Relaxed structures from a DFT study of these cases:
- C on O's site with added H near the interface of amorphous SiO2 on amorphous InGaZnO4
- C on O's site near the interface of amorphous SiO2 on amorphous InGaZnO4

They can include metastable forms and reference structures, such as a clean host or a free molecule. Learned potentials proposed many of the starting structures, and made any amorphous part.

A periodic cell (CGa20HIn20O149Si35Zn20, charge +5), relaxed in r2SCAN:
246
Lattice="11 0 0 0 11 0 0 0 26.3236" pbc="T T T"
Si 9.381 10.052 0.139
O 7.713 9.962 0.279
O 4.677 10.157 0.301
O 6.744 1.784 0.396
Zn 0.589 5.612 0.44
O 9.922 0.512 0.627
Zn 8.771 2.094 0.579
O 4.635 3.615 0.614
O 1.66 7.324 0.575
O 1.983 2.339 0.667
Ga 6.27 0.079 0.776
O 1.934 10.24 0.753
In 5.468 5.655 0.937
O 9.682 5.844 0.898
O 10.13 8.976 1.112
O 6.754 7.337 1.32
In 0.848 0.798 1.606
In 8.898 7.43 1.805
Zn 2.892 3.608 1.916
Ga 0.976 8.609 1.875
O 9.074 3.162 2.135
O 1.096 4.677 2.17
Zn 4.471 9.508 2.542
O 6.106 10.715 2.542
O 4.29 5.506 2.633
Ga 10.692 3.609 2.819
O 2.668 8.54 2.821
O 5.992 2.742 3.094
O 10.895 7.441 3.096
O 0.604 10.239 3.146
O 3.534 0.07 3.347
O 0.514 2.016 3.273
Zn 7.844 2.473 3.415
O 8.161 8.415 3.534
Zn 6.547 7.225 3.562
O 3.431 3.076 3.702
Ga 5.218 4.301 3.734
Zn 3.577 7.022 3.661
O 6.909 5.366 3.753
Zn 0.82 5.876 3.834
Zn 7.549 10.23 3.76
In 5.141 1.129 4.023
O 8.632 0.798 4.108
Ga 2.231 10.03 4.051
O 5.074 8.281 4.162
O 10.355 4.499 4.465
In 10.672 0.615 4.677
In 9.795 8.141 4.819
O 2.403 6.17 4.962
Ga 2.64 2.304 5.139
In 8.337 4.805 5.24
O 6.373 10.861 5.314
O 1.748 0.703 5.426
O 7.315 2.968 5.458
O 4.859 4.738 5.523
O 2.387 9.116 5.614
O 10.028 9.92 5.818
Zn 5.301 9.281 5.867
O 4.357 1.882 5.954
O 8.435 6.77 5.992
O 0.092 7.04 6.048
Zn 10.886 3.617 6.248
In 7.988 1.055 6.256
O 10.065 1.823 6.344
Ga 1.845 7.532 6.343
O 1.896 3.562 6.395
Ga 3.217 5.065 6.371
Ga 5.684 3.385 6.588
Zn 6.639 6.525 7.014
O 9.498 4.629 7.248
In 2.142 10.577 7.208
O 6.282 8.319 7.294
O 6.776 4.713 7.441
Ga 9.906 6.49 7.388
O 4.246 10.11 7.419
O 2.883 6.512 7.497
Ga 4.708 0.897 7.638
O 6.286 1.843 7.633
Zn 10.507 9.537 7.664
O 4.03 3.973 7.848
O 1.42 8.709 8.054
O 7.958 10.772 8.082
O 9.337 8.1 8.223
Ga 7.718 8.96 8.227
Zn 10.452 1.663 8.333
O 0.472 0.053 8.428
O 2.986 1.314 8.39
Ga 2.432 3.108 8.411
Ga 8.015 4.006 8.624
O 0.235 6.108 8.72
O 8.694 2.298 8.78
O 0.628 3.227 8.977
Ga 7.206 1.137 9.242
O 5.593 6.321 9.292
In 1.863 7.144 9.333
In 4.772 9.29 9.492
O 5.32 0.356 9.576
Zn 4.955 4.311 9.57
Ga 10.684 4.686 9.701
C 4.643 7.041 9.656
O 8.841 5.256 9.81
O 6.603 3.367 9.895
O 7.318 8.525 10.046
Zn 1.002 10.02 10.124
O 3.292 3.259 10.262
O 3.655 6.486 10.272
In 3.523 1.167 10.603
Ga 8.051 6.766 10.669
O 2.976 10.158 10.682
O 10.337 10.711 10.817
O 7.667 0.74 11.023
O 1.338 8.227 11.126
O 0.503 5.056 11.347
In 8.531 9.8 11.287
Zn 1.986 3.735 11.558
In 7.476 2.798 11.667
O 9.509 2.83 11.711
O 9.285 7.673 11.713
O 6.893 5.957 11.802
Ga 10.443 1.219 11.863
O 1.159 1.909 11.948
O 4.867 8.471 12.18
In 0.256 6.991 12.422
Ga 5.59 6.804 12.648
O 3.639 1.321 12.712
In 2.758 9.043 12.664
Zn 10.59 3.991 12.827
O 5.824 2.933 12.858
H 4.87 4.538 13.017
O 4.382 5.403 13.027
O 7.644 9.452 13.267
O 9.853 0.153 13.381
O 5.997 0.305 13.397
O 2.243 6.87 13.392
Si 5.035 1.622 13.476
O 2.187 4.119 13.497
Ga 5.747 9.434 13.579
O 10.144 5.659 13.714
Zn 8.76 7.929 13.685
O 1.405 10.489 13.697
O 10.628 8.541 13.823
Si 2.922 5.493 13.936
Zn 7.926 0.298 14.011
In 1.85 1.812 13.979
Si 10.891 10.098 14.167
O 10.755 2.691 14.266
O 6.182 7.536 14.309
O 4.055 9.493 14.465
O 8.06 2.158 14.602
O 4.73 2.047 14.981
O 6.41 5.102 15.11
Si 9.505 2.652 15.271
Si 9.709 5.598 15.274
O 8.494 6.75 15.311
In 6.351 3.166 15.472
O 3.391 5.565 15.477
Si 6.826 6.577 15.485
O 9.063 4.171 15.698
O 10.452 10.297 15.725
O 2.029 2.026 15.951
Si 4.059 9.774 16.09
O 10.969 5.851 16.208
O 5.485 10.549 16.3
O 9.796 1.716 16.539
O 7.966 10.892 16.536
O 2.769 10.583 16.566
Si 9.584 0.127 16.806
O 6.473 7.122 16.936
O 4.185 8.431 16.949
Si 3.51 5.088 17.03
O 4.542 3.794 17.064
Si 2.405 1.061 17.164
Si 6.552 0.199 17.309
O 6.274 1.865 17.343
O 2.017 4.789 17.566
Si 0.55 5.497 17.688
Si 5.15 7.479 17.828
O 3.725 1.494 18.044
O 4.267 6.136 17.998
Si 4.901 2.554 18.069
O 1.221 1.006 18.24
O 0.679 6.956 18.348
O 9.959 10.741 18.307
O 10.527 4.535 18.489
O 6.459 10.669 18.814
Si 10.938 0.738 19.169
O 5.758 8.148 19.169
O 10.037 2.064 19.395
O 5.381 3.093 19.487
O 2.683 8.066 19.673
Si 10.315 3.595 19.805
Si 1.218 7.383 19.798
Si 5.875 9.605 19.919
O 4.358 9.954 20.349
O 3.148 4.068 20.411
O 0.398 0.082 20.548
O 0.226 8.449 20.491
O 0.673 3.543 20.66
Si 4.706 3.863 20.748
O 9.093 4.162 20.729
O 1.35 6.056 20.698
O 5.334 5.343 20.936
Si 3.389 8.802 20.942
Si 1.793 4.575 21.126
O 6.715 9.636 21.287
Si 0.683 9.734 21.38
O 4.154 7.654 21.81
O 2.24 9.545 21.793
O 4.897 2.961 22.064
Si 5.072 6.372 22.163
Si 8.799 3.919 22.302
O 7.477 3.035 22.537
O 6.53 6.907 22.572
O 1.965 4.598 22.723
O 10.873 9.801 22.748
O 6.071 0.762 22.793
Si 6.768 10.301 22.797
O 10.132 3.279 22.949
Si 6.075 2.352 22.991
O 8.96 7.994 22.951
O 8.355 10.573 23.038
O 8.586 5.334 23.162
Si 7.921 6.837 23.338
O 4.402 5.488 23.378
Si 9.468 9.477 23.408
Si 2.97 4.918 23.927
O 6.161 9.384 23.976
O 5.731 2.731 24.533
Si 10.601 3.233 24.499
O 0.766 2.122 24.693
O 3.003 3.53 24.793
O 2.42 6.158 24.833
O 7.671 6.876 24.96
O 9.741 9.555 24.995
O 10.97 4.699 25.119
O 2.915 8.929 25.111
O 3.027 0.762 25.18
O 9.173 2.958 25.276
Si 2.246 2.208 25.371
In 8.757 5.072 25.58
In 6.267 8.341 25.716
Si 2.851 7.423 25.752
Si 3.123 10.32 25.948
Si 5.92 3.089 26.088
O 4.431 7.17 26.198
O 6.886 4.415 26.27

A periodic cell (CGa20HIn20O149Si35Zn20, charge +5), relaxed in r2SCAN:
246
Lattice="11 0 0 0 11 0 0 0 26.3236" pbc="T T T"
Si 9.389 10.024 0.153
O 7.731 9.967 0.3
O 4.703 10.136 0.276
O 6.736 1.756 0.356
Zn 0.539 5.607 0.438
Zn 8.773 2.05 0.493
O 9.958 0.489 0.599
O 4.646 3.58 0.617
O 1.636 7.297 0.578
O 1.978 2.312 0.666
Ga 6.276 0.051 0.797
O 1.975 10.205 0.783
O 9.631 5.853 0.89
In 5.493 5.658 0.982
O 6.688 7.392 1.208
O 10.12 8.959 1.154
In 0.864 0.748 1.603
In 8.754 7.452 1.699
Zn 2.926 3.581 1.897
Ga 0.984 8.555 1.898
O 9.115 3.065 2.094
O 1.083 4.602 2.128
O 4.248 5.405 2.633
Zn 4.564 9.388 2.625
O 6.143 10.647 2.572
Ga 10.725 3.501 2.799
O 2.733 8.461 2.836
O 6.022 2.606 3.133
O 10.956 7.384 3.111
O 0.644 10.172 3.15
O 0.55 1.929 3.308
Zn 7.875 2.354 3.334
O 3.61 10.953 3.44
O 8.176 8.387 3.492
O 6.909 5.246 3.565
O 3.423 3.029 3.719
Ga 5.236 4.189 3.68
Zn 0.838 5.785 3.742
Zn 3.616 6.937 3.69
Zn 7.599 10.188 3.801
Zn 6.714 7.11 4.03
In 5.203 1.014 4.109
Ga 2.259 9.932 4.063
O 8.66 0.772 4.167
O 5.125 8.149 4.295
O 10.375 4.396 4.443
In 10.705 0.517 4.715
In 9.8 8.021 4.773
O 2.351 6.055 4.944
Ga 2.647 2.176 5.124
In 8.362 4.73 5.073
O 6.444 10.778 5.405
O 1.778 0.583 5.455
O 4.948 4.646 5.485
O 7.332 2.964 5.554
O 2.306 8.993 5.622
O 8.117 6.728 5.668
O 10.016 9.792 5.789
O 4.384 1.825 5.976
Zn 5.353 9.181 5.966
O 0.01 6.887 6.083
Ga 3.248 4.877 6.205
In 8.033 1.055 6.33
Zn 10.842 3.534 6.259
Ga 1.793 7.398 6.339
O 10.123 1.723 6.409
O 1.884 3.469 6.373
Ga 5.743 3.363 6.635
Zn 6.711 6.458 7.043
O 9.352 4.621 7.15
O 3.289 6.522 7.154
In 2.209 10.418 7.231
O 4.281 10.037 7.44
Ga 9.999 6.313 7.54
O 6.306 8.239 7.455
Ga 4.749 0.827 7.641
Zn 10.564 9.333 7.58
O 6.28 1.86 7.718
O 6.604 4.715 7.747
O 3.972 3.989 7.861
O 1.415 8.397 8.005
H 3.39 6.392 8.103
O 8.038 10.791 8.147
O 9.31 7.94 8.181
Ga 7.766 8.986 8.274
O 3.021 1.274 8.382
Zn 10.476 1.499 8.446
Ga 2.434 3.063 8.426
O 0.506 10.845 8.351
Ga 8.037 4.019 8.728
O 0.356 5.761 8.7
O 8.732 2.307 8.769
O 0.67 3.061 9.096
Ga 7.236 1.204 9.342
O 5.423 0.298 9.56
Zn 5.087 4.217 9.567
In 4.918 9.229 9.647
In 1.431 7.172 9.685
O 8.892 5.365 9.805
O 3.413 6.457 9.899
C 4.577 7.011 9.851
Ga 10.697 4.461 9.979
O 5.571 6.247 9.958
O 6.76 3.336 10.123
O 7.37 8.649 10.089
Zn 1.035 10.203 10.176
O 3.426 3.223 10.295
In 3.627 1.134 10.526
O 2.996 10.131 10.482
O 10.437 0.136 10.692
Ga 8.174 6.937 10.654
O 7.702 0.817 11.127
O 0.757 5.305 11.308
O 1.296 8.48 11.267
In 8.726 9.992 11.372
O 9.867 3.158 11.514
O 9.521 7.914 11.493
Zn 2.266 3.856 11.644
Ga 10.698 1.474 11.937
In 7.707 2.778 11.936
O 1.497 1.98 12.123
O 7.327 6.491 12.236
O 4.942 8.594 12.22
O 4.036 0.542 12.46
In 0.302 7.221 12.597
Ga 5.638 6.901 12.725
In 2.905 9.37 12.658
O 5.771 2.739 12.883
Zn 10.997 4.214 12.946
O 4.395 5.588 13.098
O 9.91 0.174 13.229
O 7.656 9.528 13.238
Si 4.996 1.394 13.431
O 2.112 4.468 13.51
O 2.26 7.211 13.501
Zn 8.561 7.806 13.451
O 10.151 5.809 13.661
Ga 5.793 9.469 13.744
O 1.399 10.543 13.756
Si 2.947 5.815 13.897
O 10.463 8.621 13.895
O 6.044 0.33 14.034
O 8.272 2.267 13.998
Zn 8.001 0.319 14.142
In 1.855 1.745 14.23
O 10.855 2.708 14.156
Si 10.855 10.154 14.157
O 6.126 7.647 14.446
O 3.994 2.144 14.502
In 5.052 3.947 14.617
O 4.024 9.512 14.551
Si 9.464 2.745 15.019
O 6.538 5.13 15.113
Si 9.686 5.712 15.225
O 8.472 6.837 15.311
O 9.126 4.243 15.502
O 3.47 5.618 15.457
Si 6.83 6.628 15.54
O 10.436 10.463 15.687
O 1.741 1.956 16.207
O 10.932 5.981 16.179
Si 3.989 9.707 16.185
O 9.571 1.822 16.328
O 7.903 10.905 16.436
O 5.412 10.415 16.477
Si 9.496 0.256 16.732
O 2.733 10.568 16.672
O 4.418 3.777 16.86
Si 3.457 5.125 17.044
O 6.442 7.084 17.011
O 4.075 8.308 16.968
Si 6.519 0.206 17.314
Si 2.342 1.013 17.348
O 6.193 1.806 17.268
O 1.946 4.852 17.488
Si 0.494 5.591 17.653
Si 4.922 2.589 17.931
Si 5.109 7.449 17.879
O 3.697 1.575 18.061
O 4.258 6.071 18.065
O 9.873 10.879 18.227
O 0.698 7.023 18.344
O 10.466 4.639 18.449
O 1.279 0.851 18.533
O 6.575 10.662 18.83
Si 10.833 0.757 19.222
O 5.711 8.171 19.189
O 10.017 2.15 19.311
O 5.363 3.281 19.305
Si 10.279 3.673 19.749
O 2.698 8.147 19.657
Si 1.253 7.426 19.796
Si 5.909 9.636 19.917
O 4.396 10.034 20.338
O 3.125 4.023 20.39
O 0.236 8.454 20.503
O 0.639 3.613 20.593
Si 4.709 3.92 20.647
O 0.047 0.073 20.65
O 9.071 4.212 20.703
O 1.436 6.093 20.676
O 5.235 5.438 20.875
Si 3.383 8.914 20.922
Si 1.793 4.585 21.097
O 6.739 9.636 21.293
Si 0.615 9.759 21.397
O 2.212 9.715 21.693
O 4.11 7.755 21.827
O 4.995 2.994 21.937
Si 5.001 6.432 22.134
Si 8.813 3.936 22.276
O 7.531 3.009 22.525
O 6.478 6.908 22.555
O 1.927 4.572 22.701
O 6.091 0.778 22.775
O 10.907 9.703 22.823
Si 6.788 10.316 22.793
Si 6.101 2.373 22.941
O 10.164 3.319 22.912
O 8.918 7.984 22.924
O 8.559 5.337 23.139
O 8.378 10.564 23.064
O 4.338 5.516 23.33
Si 7.876 6.831 23.311
Si 9.463 9.436 23.43
Si 2.928 4.918 23.905
O 6.149 9.406 23.959
O 5.731 2.771 24.482
Si 10.6 3.24 24.469
O 0.759 2.127 24.684
O 2.986 3.53 24.784
O 2.361 6.154 24.807
O 7.633 6.863 24.93
O 9.72 9.469 25.022
O 10.944 4.702 25.115
O 2.911 8.908 25.119
O 3.014 0.743 25.185
O 9.158 2.953 25.218
Si 2.239 2.197 25.366
In 8.733 5.071 25.547
Si 2.823 7.393 25.746
In 6.191 8.329 25.664
Si 3.14 10.299 25.954
Si 5.918 3.078 26.056
O 4.389 7.107 26.185
O 6.884 4.398 26.277

A periodic cell (CGa20HIn20O149Si35Zn20, charge +5), relaxed in r2SCAN:
246
Lattice="11 0 0 0 11 0 0 0 26.3236" pbc="T T T"
O 6.928 4.511 0.105
Si 9.382 10.096 0.073
Zn 8.759 2.047 0.263
Zn 0.603 5.778 0.345
O 7.728 10.094 0.267
O 6.733 1.885 0.421
O 4.57 10.315 0.366
O 9.973 0.571 0.459
O 1.957 2.449 0.631
O 4.648 3.744 0.624
O 1.702 7.431 0.588
Ga 6.23 0.14 0.722
O 1.858 10.331 0.72
O 9.722 5.924 1.027
In 5.543 5.808 1.078
O 6.862 7.431 1.101
O 10.135 9.061 1.08
In 0.805 0.958 1.532
O 9.191 3.135 1.82
Zn 2.95 3.799 1.772
In 8.854 7.567 1.823
Ga 0.956 8.774 1.807
O 1.099 4.806 2.083
Zn 4.406 9.723 2.512
O 6.011 10.969 2.519
O 4.139 5.612 2.596
Ga 10.61 3.837 2.669
Zn 7.777 2.651 2.938
O 2.577 8.733 2.87
O 10.87 7.654 3.117
O 0.503 10.492 3.062
O 0.561 2.298 3.301
O 6.006 2.991 3.271
O 3.456 0.2 3.422
O 8.132 8.709 3.422
O 3.425 3.14 3.574
Zn 0.748 6.027 3.627
Zn 3.563 7.197 3.562
O 6.719 5.603 3.657
Zn 7.494 10.493 3.666
Ga 5.103 4.523 3.791
O 8.52 1.147 3.951
In 4.978 1.397 4.053
O 5.021 8.447 4.132
Ga 2.086 10.216 4.067
Zn 6.704 7.501 4.203
O 10.112 4.713 4.284
In 10.509 0.783 4.556
Ga 2.068 2.521 4.603
O 2.278 6.306 4.81
In 9.728 8.306 4.809
In 8.138 5.096 5.17
O 6.33 0.133 5.265
O 1.574 0.864 5.301
O 4.672 4.947 5.588
O 8.132 7.125 5.622
O 1.751 9.287 5.615
Zn 5.202 9.561 5.723
O 9.706 10.172 5.666
O 7.184 3.323 5.838
O 1.572 3.776 5.904
O 4.373 2.204 5.975
In 7.913 1.345 6.099
Zn 10.629 3.865 6.104
Ga 1.746 7.566 6.097
O 9.948 2.041 6.233
O 10.95 7.197 6.181
Ga 2.92 5.016 6.252
Ga 5.526 3.597 6.66
O 3.912 10.445 6.918
In 1.701 10.793 7.149
O 9.202 4.935 7.168
O 2.93 6.698 7.278
O 5.7 8.366 7.308
Ga 4.386 1.148 7.523
Ga 9.88 6.652 7.583
Zn 9.72 10.007 7.601
Zn 5.063 6.553 7.7
O 7.692 10.652 7.76
O 6.211 4.977 7.901
O 3.486 4.231 7.969
O 9.053 8.219 8.14
Ga 7.303 8.799 8.057
O 5.71 2.305 8.204
O 0.033 0.132 8.316
Zn 10.191 1.85 8.28
O 2.708 1.314 8.369
O 8.274 2.289 8.45
O 1.958 9.048 8.506
Ga 7.854 4.143 8.559
Ga 2.285 3.058 8.706
O 0.472 3.273 8.845
O 0.299 6.179 8.754
In 4.048 9.453 8.824
Ga 6.945 0.854 9.02
O 5.111 0.178 9.292
In 2.11 7.063 9.271
Zn 5.018 3.811 9.473
O 4.318 7.425 9.542
Ga 10.778 4.721 9.762
O 8.98 4.995 9.836
O 6.961 8.662 9.9
Zn 1.085 9.66 10.238
O 6.777 3.987 10.29
O 3.301 3.122 10.373
O 7.717 0.429 10.632
Ga 5.609 7.884 10.803
O 2.951 10.173 10.813
In 3.732 1.085 10.866
O 10.418 10.261 10.894
O 1.533 7.824 11.111
In 8.51 9.444 11.158
O 9.697 2.366 11.429
O 0.552 4.815 11.422
Ga 7.867 5.387 11.36
In 7.592 2.357 11.477
O 5.866 6.152 11.645
O 8.525 7.057 11.737
Ga 10.663 0.863 11.843
Zn 1.908 3.467 11.775
O 5.559 1.785 11.894
O 1.402 1.549 11.957
H 3.888 6.467 12.027
O 5.001 8.758 12.243
C 4.798 5.929 12.31
In 0.593 6.714 12.594
Zn 10.133 3.792 12.705
O 7.952 4.114 12.732
In 3.108 9.534 12.888
O 7.841 9.383 13.12
O 3.674 0.697 13.165
O 4.733 5.145 13.275
O 10.03 0.028 13.439
Si 5.197 1.276 13.433
O 2.401 6.371 13.501
O 10.576 8.327 13.535
O 2.566 3.688 13.595
Zn 8.662 7.613 13.611
O 10.277 5.488 13.721
Ga 6.002 9.117 13.805
O 6.131 0.026 13.857
O 1.436 10.249 13.888
Zn 8.087 0.067 14.147
In 1.888 1.617 14.127
O 10.935 2.618 14.132
Si 3.123 5.1 14.132
Si 10.892 9.803 14.139
O 5.294 2.493 14.441
O 8.316 1.97 14.463
O 6.747 7.56 14.52
In 6.958 3.599 14.647
O 4.244 9.115 14.677
Si 9.728 2.425 15.182
Si 9.954 5.403 15.314
O 3.587 5.354 15.62
O 8.824 6.567 15.554
O 9.266 3.947 15.651
O 6.544 5.179 15.726
O 10.37 9.829 15.683
Si 7.165 6.632 15.794
O 2.318 1.851 16.049
O 0.309 5.58 16.128
O 10.108 1.377 16.329
Si 4.205 9.54 16.272
O 5.56 10.413 16.439
O 8.065 10.758 16.525
O 2.887 10.367 16.643
Si 9.692 10.852 16.747
O 4.561 3.54 17.141
Si 3.768 4.929 17.182
O 6.809 7.322 17.189
O 4.349 8.268 17.227
Si 2.626 0.862 17.269
Si 6.676 0.071 17.386
O 6.445 1.677 17.49
Si 0.753 5.429 17.69
O 2.258 4.846 17.771
Si 5.414 7.354 18.034
O 3.942 1.252 18.148
Si 5.093 2.38 18.11
O 4.672 5.924 18.084
O 1.404 0.83 18.305
O 0.661 6.924 18.294
O 10.117 10.576 18.254
O 10.694 4.443 18.408
O 6.675 10.419 18.857
Si 0.04 0.627 19.112
O 10.164 1.978 19.22
O 5.878 7.966 19.462
O 5.446 3.017 19.55
O 2.667 8.019 19.632
Si 10.426 3.491 19.696
Si 1.196 7.35 19.753
Si 5.966 9.511 20.004
O 4.415 9.883 20.292
O 9.139 4.025 20.54
O 3.21 4.114 20.453
O 0.228 8.417 20.484
O 0.357 0.051 20.567
O 0.742 3.465 20.628
O 1.303 6.008 20.639
Si 4.767 3.852 20.749
Si 3.397 8.77 20.874
O 5.433 5.322 20.974
Si 1.809 4.558 21.105
Si 0.699 9.703 21.367
O 6.719 9.696 21.41
O 2.268 9.543 21.73
O 4.102 7.614 21.783
O 4.903 3.002 22.116
Si 8.825 3.957 22.119
Si 5.078 6.383 22.144
O 7.519 3.08 22.462
O 6.472 7.019 22.631
O 1.942 4.651 22.719
O 10.174 3.402 22.833
O 8.612 5.433 22.787
O 8.922 8.082 22.815
O 10.922 9.782 22.764
O 6.113 0.862 22.916
Si 6.805 10.408 22.87
Si 6.126 2.459 23.008
O 8.402 10.662 23.09
Si 7.964 6.85 23.177
O 4.399 5.529 23.378
Si 9.482 9.503 23.365
Si 2.965 4.982 23.907
O 6.16 9.543 24.074
Si 10.573 3.397 24.387
O 5.839 2.929 24.547
O 0.714 2.277 24.667
O 3.006 3.597 24.786
O 7.811 6.83 24.821
O 2.421 6.214 24.854
O 9.699 9.469 24.969
O 2.937 0.832 25.14
O 9.11 3.121 25.108
O 10.903 4.853 25.075
O 2.92 9 25.108
Si 2.201 2.297 25.324
In 6.371 8.278 25.584
In 8.772 5.167 25.692
Si 2.893 7.492 25.748
Si 3.072 10.405 25.929
Si 5.943 3.228 26.116
O 4.462 7.232 26.197

A periodic cell (CGa20HIn20O149Si35Zn20, charge +7), relaxed in r2SCAN:
246
Lattice="11 0 0 0 11 0 0 0 26.3236" pbc="T T T"
Si 9.4 10.07 0.073
Zn 8.785 2.087 0.338
Zn 0.704 5.767 0.275
O 7.743 10.072 0.264
O 9.966 0.564 0.422
O 6.768 1.889 0.507
O 1.857 7.395 0.52
O 4.667 10.332 0.45
O 2.074 2.394 0.652
O 4.687 3.74 0.666
O 1.929 10.315 0.732
Ga 6.322 0.143 0.831
O 9.823 5.975 0.925
In 5.649 5.799 1.06
O 10.202 9.092 1.105
O 6.963 7.451 1.152
In 0.791 0.926 1.474
Ga 1.158 8.716 1.691
O 9.132 3.338 1.792
Zn 2.989 3.719 1.841
In 8.96 7.544 1.843
O 1.198 4.812 2.009
Ga 10.681 3.862 2.573
Zn 4.588 9.703 2.604
O 6.24 10.859 2.64
O 4.36 5.751 2.67
O 2.771 8.797 2.846
Zn 7.805 2.772 2.966
O 0.179 7.622 2.974
O 0.472 2.249 3.055
O 0.535 10.463 3.175
O 5.987 2.985 3.264
O 3.659 0.261 3.502
O 6.956 5.548 3.619
Zn 0.988 5.977 3.595
Zn 3.705 7.263 3.65
O 8.43 8.622 3.607
O 3.414 3.514 3.744
Ga 5.221 4.577 3.846
Zn 7.759 10.459 3.863
O 8.521 1.286 4.038
Ga 2.22 10.297 3.985
In 5.315 1.276 4.122
Zn 6.888 7.439 4.203
O 10.348 4.729 4.259
O 5.214 8.437 4.272
In 10.59 1.08 4.545
In 10.389 8.804 4.492
O 2.413 6.373 4.916
Ga 2.677 2.555 5.07
In 8.36 5.046 5.162
O 1.688 1.015 5.28
O 6.535 0.079 5.441
O 1.728 9.319 5.501
O 9.775 10.406 5.619
O 4.934 5.141 5.72
O 7.189 3.418 5.771
O 4.365 2.204 5.931
Zn 5.432 9.489 5.877
O 7.758 6.897 5.983
O 10.907 7.389 6.01
Zn 10.911 4.004 6.103
Ga 1.725 7.62 6.187
In 7.96 1.533 6.261
O 10.053 2.221 6.263
O 1.883 3.786 6.351
Ga 3.163 5.244 6.386
Ga 5.623 3.652 6.805
O 4.01 10.421 6.929
In 1.831 10.835 7.013
O 9.514 5.002 7.075
Zn 6.221 6.511 7.051
Ga 9.809 6.795 7.371
Ga 4.563 1.097 7.515
O 2.661 6.679 7.472
Zn 9.676 10.133 7.524
O 5.792 8.409 7.632
O 6.136 2.012 7.758
O 3.907 4.189 7.955
O 6.428 4.883 8.142
O 9.111 8.334 8.067
O 0.156 0.194 8.199
Zn 10.406 1.981 8.23
O 7.807 10.696 8.218
O 2.814 1.432 8.289
Ga 2.374 3.24 8.415
Ga 7.396 8.89 8.444
O 1.964 9.096 8.358
O 8.53 2.305 8.583
O 0.1 6.454 8.85
O 0.586 3.427 8.931
In 4.142 9.452 8.854
Ga 7.803 3.952 8.981
Ga 7.035 1.101 9.291
O 5.113 0.308 9.356
In 1.889 7.285 9.385
Zn 4.997 4.229 9.713
Ga 10.713 4.881 9.694
O 4.102 7.512 9.786
Zn 0.913 10.185 9.772
O 8.851 5.188 9.933
O 7.327 8.3 10.214
O 3.267 3.245 10.313
O 6.624 3.153 10.272
In 3.488 1.176 10.549
O 2.744 10.247 10.518
Ga 8.206 6.734 10.81
C 4.697 7.084 10.842
O 10.419 10.654 10.82
O 5.194 5.912 10.862
O 7.524 0.54 11.04
In 8.589 9.734 11.35
O 0.562 5.021 11.37
O 1.842 7.888 11.42
O 9.643 2.621 11.603
O 9.568 7.732 11.562
Zn 1.974 3.635 11.681
O 4.8 7.791 11.921
Ga 10.664 1.093 11.956
In 7.595 2.417 12.032
O 1.433 1.723 12.08
O 4.073 0.386 12.414
O 7.489 6.232 12.436
In 0.347 6.959 12.454
In 2.872 9.49 12.524
Zn 10.47 3.942 12.745
O 5.723 2.553 12.994
Ga 5.771 6.324 12.964
O 4.315 5.288 13.319
O 7.7 9.27 13.363
O 9.933 10.95 13.362
Si 4.991 1.169 13.476
Zn 8.727 7.595 13.549
O 2.157 3.961 13.632
O 10.14 5.606 13.689
O 1.447 10.42 13.813
O 10.664 8.367 13.908
O 6.114 0.144 14.001
Si 2.93 5.27 14.147
O 1.991 6.632 14.056
Zn 8.097 0.131 14.202
O 8.21 2.085 14.156
O 10.806 2.615 14.186
Ga 6.009 9.282 14.21
Si 10.94 9.925 14.219
In 1.804 1.781 14.268
O 4.086 9.17 14.403
O 6.156 7.406 14.548
O 4.021 1.81 14.635
In 5.15 3.547 14.928
H 1.484 6.783 14.878
O 6.554 4.943 14.965
Si 9.463 2.551 15.106
Si 9.747 5.476 15.271
O 8.535 6.611 15.431
O 9.133 4.046 15.635
Si 6.901 6.364 15.614
O 3.489 5.154 15.668
O 10.519 10.16 15.768
O 0.068 5.737 16.147
Si 4.028 9.362 16.073
O 5.589 9.953 16.237
O 1.787 1.726 16.267
O 9.658 1.565 16.358
O 7.973 10.665 16.361
O 2.878 10.325 16.562
Si 9.565 0.003 16.761
O 4.129 7.992 16.899
O 4.465 3.47 17.091
O 6.442 6.694 17.091
O 6.113 1.459 17.199
Si 6.561 10.889 17.199
Si 2.38 0.7 17.334
Si 3.463 4.79 17.28
O 1.935 4.595 17.677
Si 0.509 5.405 17.699
Si 5.118 7.174 17.927
Si 4.937 2.208 18.084
O 3.688 1.225 18.161
O 4.241 5.835 18.205
O 0.694 6.883 18.295
O 9.806 10.656 18.288
O 1.286 0.35 18.439
O 10.427 4.495 18.446
O 6.58 10.37 18.7
Si 10.88 0.499 19.211
O 10.222 1.964 19.216
O 5.726 7.961 19.189
O 5.427 2.869 19.452
O 2.699 8.073 19.544
Si 10.339 3.48 19.728
Si 1.28 7.311 19.738
Si 5.931 9.448 19.887
O 4.424 9.892 20.253
O 3.201 3.85 20.389
O 0.274 8.299 20.513
O 0.692 3.529 20.584
O 9.065 3.911 20.628
O 1.56 5.969 20.565
Si 4.776 3.704 20.709
O 0.095 10.91 20.676
O 5.353 5.218 20.835
Si 3.415 8.768 20.837
Si 1.872 4.48 21.069
O 6.765 9.587 21.244
Si 0.678 9.597 21.416
O 4.169 7.579 21.668
O 2.278 9.542 21.675
Si 5.111 6.304 22.028
O 4.996 2.887 22.073
Si 8.854 3.824 22.229
O 6.566 6.858 22.413
O 7.57 2.932 22.589
O 2.02 4.579 22.673
Si 6.867 10.263 22.749
O 8.976 7.932 22.81
O 6.153 0.71 22.851
O 10.245 3.282 22.859
O 8.65 5.289 22.931
O 0.003 9.577 22.863
O 8.468 10.514 22.943
Si 6.153 2.303 23.039
Si 7.968 6.739 23.165
O 4.466 5.463 23.279
Si 9.508 9.36 23.366
Si 3.036 4.955 23.861
O 6.261 9.327 23.911
Si 10.665 3.338 24.414
O 5.8 2.731 24.582
O 0.813 2.227 24.708
O 2.533 6.243 24.747
O 3.073 3.601 24.784
O 7.745 6.767 24.794
O 0.005 4.815 25.038
O 9.631 9.383 24.979
O 9.208 3.089 25.148
O 3.067 9.021 25.121
O 3.059 0.822 25.161
Si 2.308 2.283 25.349
In 8.827 5.144 25.648
In 6.476 8.301 25.607
Si 3.042 7.479 25.678
Si 3.192 10.411 25.966
Si 5.949 3.185 26.123
O 4.598 7.201 26.134
O 6.941 4.484 26.315
